Calculated properties

At the r2SCAN+rVV10 level, HgSrK2Sb2 (Pmc21, no. 26) shows a ΔHf of -0.73 eV per atom.

According to r2SCAN, BeSrSi (P63/mmc, no. 194) has a ΔHf of -0.33 eV per atom.

At the r2SCAN+U level, La2NiMnO6 (P21/c) shows a ΔHf of -2.84 eV per atom.

At the HSE06 level, LiInS2 (lithium thioindate) (I41/amd, no. 141) shows a calculated direct band gap of 2.51 eV. In the lab, LiInS2 (Pna21) shows a band gap of 3.59 eV (298 K).

According to r2SCAN, Nb9TaO (P4/mmm, no. 123) has a ΔHf of -0.28 eV per atom.

At the rev-vdW-DF2 level, YLuSbS (R3m, no. 160) shows a ΔHf of -1.54 eV per atom.

According to r2SCAN, Lu4C3 (I-43d, no. 220) (temperature: 300, carriers: electrons, doping: 19) has a best-to-worst-axis S²σ ratio at 300 K from AMSET, at the electron concentration that maximizes the best-axis S²σ of 1.0, a zT_max (n-type, 300 K, assumed κ_lat) of 0.44, an electron DP constant of 3.4 eV, an ε∞ used in AMSET of 14.0 and an εs (AMSET input) of 64.1.

According to DD-r2SCANH with spin-orbit coupling, TlK2P7 (Cc, no. 9) has a DD-r²SCANH direct–fundamental gap difference Eg,dir − Eg of 0.00 eV.

At the r2SCAN level, Pt2SeS (P-4m2) shows a K0 of 130 GPa.

According to r2SCAN, Cs4TeI2 (Cmmm, no. 65) has a theoretical density of 3.06 g/cc, a decomposition energy (negative if stable) of 73 meV/atom and a cohesive energy (E_coh) of 2.55 eV per atom.

At the r2SCAN+rVV10 level, the (41-1) surface of Tb4FeCr3O12 (P21/c) (remark: 4f levels left out) shows an ionization potential (IP) of 5.16 eV.

At the HSE06 level, Ga6InN7 (I-4m2, no. 119) shows a magnetization M of 0.00 μB per atom.